Computed values

## half-Heusler MnNiSb
DFT-PBEsol results
cell length a: 5.819 Å
lab value: a = 5.903 Å (bulk)

## TiVP2Te6 (C2)
rVV10 results
cell length a: 7.270 Å
b lattice parameter: 11.56 Å
c-axis length: 7.403 Å
cell angle beta (conventional cell): 110.8 degrees

## CdZrO3 (R3c)
DFT-PBEsol results
cell length a: 5.552 Å
c-axis length: 14.50 Å

## MgGa3 (P63/mmc), Cd substituting for Mg, 1 in 6
DFT (r2SCAN) results
cell length a: 5.916 Å
c-axis length: 4.803 Å
atomic volume change ΔΩ/Ω0: 1.747 %